DFT results

| formula | symmetry | functional | remark | result |
|---|---|---|---|---|
| Zr2Fe3Ge | P63/mmc | r2SCAN meta-GGA | - | formation energy -0.39 eV per atom |
| monoclinic SrGaIrO5 | #15 | r2SCAN meta-GGA | elastically unstable | elastic constant (C11) 172 GPa; elastic constant (C12) 76.5 GPa; elastic constant (C13) 67.7 GPa; elastic constant (C22) 250 GPa; elastic constant (C23) 93.8 GPa; elastic constant (C33) 205 GPa |
| orthorhombic Mg3Pt2In | #65 | r2SCAN meta-GGA | - | reflectance (450 nm) 58 %; reflectance (550 nm) 60 %; reflectance (633 nm) 65 %; reflectance (650 nm) 68 % |
| ErCo2Ge2 | I4/mmm | r2SCAN meta-GGA | - | plasma frequency 3.57 eV; rms Fermi velocity 4.00 ×10⁵ m/s; resistivity times mean free path 16.2 ×10⁻¹⁶ Ω m²; lowest plasma frequency 3.19 eV; highest plasma frequency 4.22 eV; resistivity times mean free path along best axis 12.3 ×10⁻¹⁶ Ω m² |
| Cs2RuCl6 | Fm-3m | r2SCAN+rVV10 | - | density 3.72 g/cm³ |
| monoclinic C5H8O4 | #15 | r2SCAN+rVV10 shifted to the HSE06 gap | - | onset of direct absorption at 1 per μm 7.06 eV; calculated onset above band gap 0.24 eV; onset of direct absorption at 10 per μm 7.80 eV; direct absorption at 589 nm 0.00 per μm; efficiency of an ideal solar cell 0.5 μm thick by direct absorption 0.0 % |
| monoclinic Y2Zn3Ga2 | #12 | r2SCAN meta-GGA | - | states at the Fermi level 0.38 per eV per atom |
| monoclinic Sc6CO2N3 | #12 | r2SCAN meta-GGA | - | states at the Fermi level per eV per atom of its element (Sc 3d) 0.24; states at the Fermi level per eV per atom of its element (C 2p) 0.056; states at the Fermi level per eV per atom of its element (O 2p) 0.025; states at the Fermi level per eV per atom of its element (N 2p) 0.032 |